Simulation summary

crystal; space group; system; theory; remark; result
interstitial O near the a-HfO2/a-SiO2 interface; -; amorphous SiO2 side of interface 2, depth 0.7 Å, bound to 1 Hf and 1 Si in the 0 charge state, 2 Hf and 1 Si in the -2 state; r2SCAN; "one site in one model; the defect moves or rebonds away from this site; its depth differs with its charge; the same calculation in HSE06 missed its lab check"; E(0/-2) − E_V, with E_V of amorphous HfO2 1.05 eV
amorphous Cu50Zr50 with one copper atom removed; -; averaged over sites; PBEsol on r2SCAN geometries; "not checked against measurements; a learned potential made the glass; sites were chosen for an easy hop of the host's atom"; vacancy migration barrier via a neighboring Cu atom 0.83 eV
GeSi3; P-4m2; K on Ge's site, an ordered alloy; r2SCAN; this charge state isn't settled; "nearest-neighbor K-Si distance (charge state +1) 2.95 Å; K displacement from the ideal lattice site, charge state +1 1.20 Å; nearest-neighbor K-Si distance (charge state -1) 3.05 Å; K displacement from the ideal lattice site, charge state -1 1.12 Å"
amorphous In-Ga-Zn-O (In:Ga:Zn = 1:3:2); -; "Ga atom (neighbours O at 1.83, 1.89 and 1.92 Å; H at 1.60 Å; nearest metal Zn at 2.81 Å; 1.6 Å from the defect) at an O vacancy holding two H (charge 0; as two H on metals; the missing O was bonded to 1 Ga and 3 Zn; nearest metals Ga at 1.8 Å, Zn at 2.0 Å, Zn at 2.2 Å, Zn at 2.2 Å and Ga at 3.0 Å)"; r2SCAN; "not checked against measurements; a learned potential made the glass; with the core hole its sign may differ"; "initial-state gallium 1s core-electron binding energy minus its mean value in the film without defects 0.50 eV; initial-state contribution to the Ga 1s binding energy shift, referenced to the same atom with no defect present 0.28 eV"
amorphous indium-gallium oxide (1:1 In:Ga); -; "O atom (bonded to 3 Ga; 3.94 Å from the defect) at interstitial H (charge -1; as H on metal; nearest metals In at 1.8 Å, Ga at 2.1 Å, In at 2.3 Å, Ga at 3.3 Å and In at 3.4 Å)"; r2SCAN; "such values missed their lab check; a learned potential made the glass; usually not the lowest form at this charge"; "¹⁷O quadrupolar coupling constant C_Q 5.77 MHz; EFG asymmetry parameter η 0.40"
amorphous In-Ga-Zn oxide (In:Ga:Zn = 4:2:3); -; "O atom (neighbours Ga at 1.83 Å (which has 3 O), Zn at 2.17 Å (4 O), In at 2.21 Å (5 O), In at 2.22 Å (6 O); 3.08 Å from the defect) at an O vacancy (charge +1; the missing O was bonded to 1 In, 1 Ga and 2 Zn; nearest metals Ga at 1.7 Å, Zn at 2.1 Å, Zn at 2.2 Å, In at 2.4 Å and Zn at 3.5 Å)"; HSE06 on r2SCAN geometries; "not checked against measurements; a learned potential made the glass; this form is never the stable one in HSE06"; "isotropic component of the ¹⁷O hyperfine tensor -30.8 MHz; smallest-magnitude principal value of the ¹⁷O hyperfine tensor -19.4 MHz; intermediate-magnitude principal value of the ¹⁷O hyperfine tensor -19.8 MHz; principal value of A(¹⁷O) with the largest magnitude -53.2 MHz"
oxygen vacancy in amorphous indium–gallium–zinc oxide (In:Ga:Zn atomic ratio 10:1:1); -; averaged over sites; DD-PBE0 + transition-state theory with r2SCAN prefactors; "a learned potential made the glass; not checked against measurements; only 11 of 28 sites gave a value; in r2SCAN it would probably ionise first at most sites; a larger cell would probably lower r2SCAN's barrier at most sites"; "log₁₀ Γ_v (Γ_v in s⁻¹), minimum-barrier vacancy hop, charge 0, T = 100 °C -13.1; log₁₀ Γ_v (Γ_v in s⁻¹), minimum-barrier vacancy hop, charge 0, T = 250 °C -5.4; log₁₀ Γ_v (Γ_v in s⁻¹), minimum-barrier vacancy hop, charge 0, T = 400 °C -1.1"
the gas-phase dissociative electron attachment e⁻ + EtCOMe → CH3C(O)CH2 + CH3⁻; -; parent molecule: 2-butanone; B2GP-PLYP-D3(BJ)//ωB97X-D3(BJ); not checked against measurements; thermochemical threshold E_th(0 K) 3.55 eV
pristine (100) surface of TiN; -; "reaction InCp → C5H4In* + H* (by C-H scission, with the H going to the surface's N; InCp = (cyclopentadienyl)indium), 1.16 nm² periodic slab model"; r2SCAN+rVV10; its electronic state is in doubt; "transition-state Bader charge of the reacting Ti atom 1.89 e; transition-state Bader charge of the reacting N atom -1.74 e; transition-state Bader charge of the reacting C atom -0.52 e; transition-state Bader charge of the reacting H atom 0.36 e"
β-Si3N4(0001) terminated with 6.0 NH2 and 6.0 NH groups per nm²; -; reaction N-H* + MoF6 → N-MoF5* + HF (first ligand exchange), 1.50 nm² simulation cell; rev-vdW-DF2//r2SCAN+rVV10; "not checked against measurements; other bonds change too"; "E_rxn (separated products vs. separated reactants) -0.89 eV; pre-desorption reaction energy, from separated reactants to adsorbed products -0.80 eV; desorption energy E_des (gaseous product) -0.09 eV"
an extra Ge atom in amorphous InGaZnO4; -; charge +4, Fermi level at mid-gap, mean over cells' lowest sites; DD-PBE0 on r2SCAN geometries; "not checked against measurements; a learned potential made the glass"; dissolution energy with respect to a free Ge atom -8.67 eV
gaseous MoH2Cl4; -; -; ωB97X-D3(BJ); -; μ_tot 0.38 D
CaTiO3 perovskite; -; (001) film at +2% biaxial strain, space group Pmn21; r2SCAN+rVV10; not checked against measurements; "elastic strain energy relative to the stress-free state 42.0 meV per formula unit; ⟨σ_∥⟩ (tension positive) 5.2 GPa"
reaction HCl* + O* → OH* + Cl* on Ni/Si-terminated NiSi(010) (axes b < a < c); -; -; r2SCAN+rVV10//rev-vdW-DF2; the same calculation in rev-vdW-DF2 missed its lab check; reaction barrier referenced to the separately adsorbed reactants 0.00 eV
bare Cu(100) surface; -; ordered monolayer of the alkyne C6H10 (R-C≡CH → RCC* + ½ H2, R = butyl), 4.51 molecules per square nanometre, with 2 in the computational cell; rev-vdW-DF2; "this kind of calculation missed its lab check; such tilts were far too large"; mean polar angle of the tail axes w.r.t. the surface normal 37.5 °
rock-salt MgO; -; complex formed by the magnesium vacancy and the oxygen vacancy, charge 0, atom: O with 5 Mg at 1.98 to 2.04 Å, 2.2 Å from the defect; HSE06 ΔSCF on r2SCAN geometries; such values missed their lab check; binding-energy shift of the O 1s photoemission peak from its position in the defect-free material -0.86 eV